Simulation summary

When a-Co60P20Zr15B5 is calculated with r²SCAN (remark: a learned potential made the glass), the harmonic heat capacity (500 K) is 0.427 J/(g K) and the harmonic heat capacity (600 K) is 0.433 J/(g K).
We ran r²SCAN+rVV10 on melt-quenched amorphous Bi2O3-PbO (molar ratio 37.9:62.1) (remark: a learned potential made the glass; the cells have voids) and found that its harmonic heat capacity (100 K) is 0.129 J/(g K), its harmonic heat capacity (150 K) is 0.164 J/(g K), its harmonic heat capacity (200 K) is 0.188 J/(g K), its harmonic heat capacity (250 K) is 0.204 J/(g K), its harmonic heat capacity (300 K) is 0.215 J/(g K) and its harmonic heat capacity (400 K) is 0.227 J/(g K).
When melt-quenched amorphous SnO2-MgO-SiO2 (molar ratio 59:21:20) is calculated with r²SCAN+rVV10 (remark: a learned potential made the glass), the harmonic heat capacity (100 K) is 0.177 J/(g K), the harmonic heat capacity (150 K) is 0.273 J/(g K), the harmonic heat capacity (200 K) is 0.350 J/(g K), the harmonic heat capacity (250 K) is 0.410 J/(g K), the harmonic heat capacity (300 K) is 0.455 J/(g K) and the harmonic heat capacity (400 K) is 0.515 J/(g K).
We ran r²SCAN on amorphous Ti43Zr30Si27 (remark: a learned potential made the glass) and found that its harmonic heat capacity (500 K) is 0.434 J/(g K) and its harmonic heat capacity (600 K) is 0.438 J/(g K).
We ran r²SCAN on a-W58Ir37Fe5 (remark: a learned potential made the glass; some cells are partly ordered) and found that its harmonic heat capacity (500 K) is 0.136 J/(g K) and its harmonic heat capacity (600 K) is 0.137 J/(g K).
We ran r²SCAN+rVV10 on melt-quenched amorphous (SiO2)0.55(Na2O)0.25(CaO)0.11(MgO)0.08(Al2O3)0.01 (remark: a learned potential made the glass; the cells have voids) and found that its harmonic heat capacity (100 K) is 0.355 J/(g K), its harmonic heat capacity (150 K) is 0.525 J/(g K), its harmonic heat capacity (200 K) is 0.652 J/(g K), its harmonic heat capacity (250 K) is 0.750 J/(g K), its harmonic heat capacity (300 K) is 0.827 J/(g K) and its harmonic heat capacity (400 K) is 0.938 J/(g K).
When melt-quenched amorphous B60N32Si8 (mass density 2.116 g cm⁻³) is calculated with r²SCAN+rVV10 (remark: a learned potential made the glass), the harmonic heat capacity (100 K) is 0.214 J/(g K), the harmonic heat capacity (150 K) is 0.403 J/(g K), the harmonic heat capacity (200 K) is 0.594 J/(g K), the harmonic heat capacity (250 K) is 0.770 J/(g K), the harmonic heat capacity (300 K) is 0.926 J/(g K) and the harmonic heat capacity (400 K) is 1.17 J/(g K).
We ran r²SCAN+rVV10 on melt-quenched amorphous As31Se29Te23Ge17 (remark: a learned potential made the glass) and found that its harmonic heat capacity (100 K) is 0.202 J/(g K), its harmonic heat capacity (150 K) is 0.239 J/(g K), its harmonic heat capacity (200 K) is 0.256 J/(g K), its harmonic heat capacity (250 K) is 0.265 J/(g K), its harmonic heat capacity (300 K) is 0.271 J/(g K) and its harmonic heat capacity (400 K) is 0.276 J/(g K).